DFT results

AM05 run on Ti₃FeIrGa₃ (P6̄) (remark: doubtful: it includes the strain energy of another functional's geometry) finished: formation energy referenced to the P6̄2m phases of Ti₃Ir₂Ga₃ and Ti₃Fe₂Ga₃ = -12.11 meV per atom